crystal  system  theory  r(C···H) of the scissile bond in the transition structure [Å]  ν_imag of the transition state (magnitude, slab frozen) [cm-1]  transition-state net Bader charge of the adsorbate [e]  ZPE correction to Ea,fwd [eV]
reaction Ru(EtCp)(dmpd)* → Ru(cyclo[C(CH2CH2)CHCHCHCH])(dmpd)* + H* on Ru(10-11)  dmpd: 2,4-dimethylpentadienyl  rev-vdW-DF2  1.56  951  -0.35  -0.18